Calculated properties

compound & system & method & remark & result \\
\hline
bare W(110) slab & reaction Ru(tmm)(CO)3 → Ru(tmm)(CO)2* + CO* (Ru(tmm)(CO)3 = tricarbonyl(trimethylenemethane)ruthenium) at a full inhibitor layer of aniline (bound by aniline → C6H6N* + ½ H2; 2.7 per nm²), 1.48 nm² cell & rev-vdW-DF2//r2SCAN+rVV10 & not checked against measurements & TS energy relative to separated reactants -0.07 eV; surface reaction barrier starting from the adsorbed state 0.54 eV; transition-state energy difference between the inhibited and uninhibited surfaces (inhibited − uninhibited, each at its best site) 4.85 eV; final-state energy with products adsorbed, relative to reactants at infinite separation -1.01 eV \\
amorphous HfO2 with 6.7 F per nm² & reaction HfCl4 → HfCl3* + Cl* at a full inhibitor layer of aniline (bound by aniline → aniline*; 3.3 per nm²), 1.19 nm² cell & r2SCAN+rVV10 & not checked against measurements; a surface atom is drawn up, over an unknown barrier; one patch of a glass that a learned potential made; the slab has a lower form & final-state energy with products adsorbed, relative to reactants at infinite separation -0.65 eV \\